Q: What does r2SCAN give for an O vacancy with added 2 H near the interface of SiO2 on the polar faces of 4H-SiC (5.0 Å into the amorphous SiO2 from interface 1, the Si face, (0001), of 4H-SiC against SiO2) (remark: one site in one model; a metastable level in HSE06; the passivant doesn't stay bonded at the defect; the same calculation in HSE06 missed its lab check)?
A: The ε(+2/+1) − E_VBM, 4H-SiC is 1.47 eV.